Computed values

Ag2MgS6Se2Sn3 (R-3m) was studied in r2SCAN, where its elastic shear modulus equals 25 GPa and its elastic modulus (E) equals 67 GPa.
CsGa3Th3Te3 (C2/m) was studied in r2SCAN+rVV10, where its elastic shear modulus equals 24 GPa and its elastic modulus (E) equals 60 GPa.
Within r2SCAN, B8Cr3NiO24Ru4 (P1) is found to have an elastic shear modulus of 108 GPa and an elastic modulus (E) of 276 GPa.
F2NTa (P-6m2) was studied in r2SCAN+rVV10, where its elastic shear modulus equals 50 GPa and its elastic modulus (E) equals 120 GPa.
Within r2SCAN+rVV10, CsNiIr2Te6 (cesium nickel iridium telluride) (P-31m) is found to have an elastic shear modulus of 10 GPa and an elastic modulus (E) of 27 GPa.
MgNiCu2Sb2 (magnesium nickel copper antimonide) (I212121) was studied in r2SCAN+rVV10, where its elastic shear modulus equals 38 GPa and its elastic modulus (E) equals 101 GPa.
Within r2SCAN+rVV10, InSbO2F4 (P21/c) is found to have an elastic shear modulus of 46 GPa and an elastic modulus (E) of 112 GPa.
Within r2SCAN, La2AlRhO6 (P21/c) is found to have an elastic shear modulus of 81 GPa and an elastic modulus (E) of 213 GPa.
Bi10MnTe7 (bismuth manganese telluride) (P-3m1) was studied in r2SCAN+U+rVV10, where its elastic shear modulus equals 21 GPa and its elastic modulus (E) equals 52 GPa.
Ba7Ta6O21 (barium tantalum oxide) (R-3m) was studied in r2SCAN, where its elastic shear modulus equals 75 GPa and its elastic modulus (E) equals 191 GPa.
Within r2SCAN, AlLaO6SrTi (P4mm) is found to have an elastic shear modulus of 125 GPa and an elastic modulus (E) of 309 GPa.
Within r2SCAN, MnAl (Pmma) is found to have an elastic shear modulus of 66 GPa and an elastic modulus (E) of 159 GPa.
Within r2SCAN, Ba3Cs2Mo3O20Re2 (I-4) is found to have an elastic shear modulus of 12 GPa and an elastic modulus (E) of 31 GPa.
Within r2SCAN+rVV10, Ac3GeTe2 (I4/mmm) is found to have an elastic shear modulus of 28 GPa and an elastic modulus (E) of 72 GPa.
the Mg-Cu compound Mg3Cu2 (C2/m) was studied in LDA, where its elastic shear modulus equals 31 GPa and its elastic modulus (E) equals 81 GPa.
Within r2SCAN, Rb2BeSiS4 (C2/c) is found to have an elastic shear modulus of 19 GPa and an elastic modulus (E) of 48 GPa.
RuSSb (Pbca) was studied in r2SCAN+rVV10, where its elastic shear modulus equals 102 GPa and its elastic modulus (E) equals 249 GPa.
CaMgSeTe (P63mc) was studied in r2SCAN+rVV10, where its elastic shear modulus equals 32 GPa and its elastic modulus (E) equals 79 GPa.
Within r2SCAN+rVV10, In2AsTe (P-3m1) is found to have an elastic shear modulus of 17 GPa and an elastic modulus (E) of 43 GPa.
Within r2SCAN, the Y-Ga-Al compound YGa2Al (P-3m1) is found to have an elastic shear modulus of 47 GPa and an elastic modulus (E) of 116 GPa.
KIr2O4 (P21/m) was studied in r2SCAN, where its elastic shear modulus equals 34 GPa and its elastic modulus (E) equals 91 GPa.
FeB3 (P21/m) was studied in r2SCAN, where its elastic shear modulus equals 236 GPa and its elastic modulus (E) equals 555 GPa.
AgTa3V2O13 (silver tantalum vanadium oxide) (P1) was studied in r2SCAN+rVV10, where its elastic shear modulus equals 46 GPa and its elastic modulus (E) equals 115 GPa.
TlPbCl3 (Pnma) was studied in r2SCAN+rVV10, where its elastic shear modulus equals 7 GPa and its elastic modulus (E) equals 20 GPa.